Compound & System & Theory & Remark & Mean out-of-plane polar cation–anion displacement δ$_z$ in the bulk crystal [Å] \\
\hline
wurtzite-phase Zn$_{0.67}$Mg$_{0.33}$O(0001) layer between two gold (111) contacts held at the same potential & 8 cation planes thick, ordered alloy with zigzag chains of the rarer cation, fcc Au strained to fit the film, abrupt single-domain model & r²SCAN+rVV10 & not checked against measurements & 0.61 \\
shorted thin-film capacitor of wurtzite-structured Al$_{0.67}$Sc$_{0.33}$N(0001) with Ti-terminated TiN(111) as top and bottom electrodes & 8 cation planes thick, ordered alloy with zigzag chains of the rarer cation, rock-salt TiN strained to fit the film, abrupt single-domain model, with 1/3 N removed and 1/3 O added for each outermost cation at its top interface, polarized toward the top interface & r²SCAN+rVV10 & not checked against measurements & 0.50 \\
WZ ZnO(0001) between (0001)-oriented hafnium plates with no voltage across them & 8 cation planes thick, hcp Hf strained to fit the film, single domain & r²SCAN+rVV10 & not checked against measurements & 0.63 \\
wurtzite-phase Al$_{0.67}$Sc$_{0.33}$N(0001) layer between two platinum (111) contacts held at the same potential & 8 cation planes thick, ordered alloy with zigzag chains of the rarer cation, fcc Pt strained to fit the film, single domain, with In in place of all the outermost cations at its top interface, polarized away from the top interface & r²SCAN+rVV10 & not checked against measurements & 0.50 \\
shorted capacitor of tetragonal (P4mm) BaTiO3 (001) on SrO-ended SrRuO3(001) and under TiN(001) & 17 cation planes thick, ending in TiO2, cubic perovskite SrRuO3 and rock-salt TiN strained to fit the film, abrupt single-domain model, polarized away from the top interface, reached by spontaneous reversal from the opposite polarity & r²SCAN+rVV10 & not checked against measurements & 0.14 \\
a shorted capacitor of wurtzite Al0.67Sc0.33N (0001) between W(110) electrodes & 8 cation planes thick, ordered alloy with zigzag chains of the rarer cation, bcc W strained to fit the film, abrupt single-domain model, with 2/3 N added for each outermost cation at its top interface, polarized away from the top interface & r²SCAN+rVV10 & not checked against measurements & 0.50 \\
slab of Pca2_1 Hf$_{0.5}$Zr$_{0.5}$O$_2$(001) in contact on both sides with the Si face of short-circuited CoSi$_2$(001) electrodes & 8 cation planes thick, ordered alloy, fluorite-type CoSi2 strained to fit the film, abrupt single-domain model, polarization counted from cubic fluorite, with 1/2 O added for each outermost cation at its top interface, polarized away from the top interface & r²SCAN+rVV10 & not checked against measurements & 0.29 \\
a shorted capacitor of polar (Pca21) Hf0.5Zr0.5O2 (001) between Ta-ended TaN(111) electrodes & 8 cation planes thick, ordered alloy, rock-salt TaN strained to fit the film, abrupt single-domain model, polarization counted from cubic fluorite, with 1/2 O removed for each outermost cation at its top interface, polarized toward the top interface & r²SCAN+rVV10 & not checked against measurements & 0.29 \\
ferroelectric Pca2_1 Hf$_{0.5}$Zr$_{0.5}$O$_2$(001) film sandwiched between Mo(110) electrodes under short-circuit conditions & 8 cation planes thick, ordered alloy, bcc Mo strained to fit the film, single domain, polarization counted from cubic fluorite, with In in place of all the outermost cations and 1/2 O removed for each outermost cation at its top interface, polarized toward the top interface & r²SCAN+rVV10 & not checked against measurements & 0.29 \\
shorted Al$_{0.86}$Sc$_{0.14}$N thin-film capacitor (wurtzite structure, (0001) orientation) with WN(0001) electrodes terminated by nitrogen & 8 cation planes thick, ordered alloy with zigzag chains of the rarer cation, NiAs-type WN strained to fit the film, abrupt single-domain model & r²SCAN+rVV10 & not checked against measurements & 0.56 \\
ferroelectric Pca2_1 HfO$_2$(001) film sandwiched between Cr(110) electrodes under short-circuit conditions & 8 cation planes thick, bcc Cr strained to fit the film, abrupt single-domain model, polarization counted from cubic fluorite & r²SCAN+rVV10 & not checked against measurements & 0.29 \\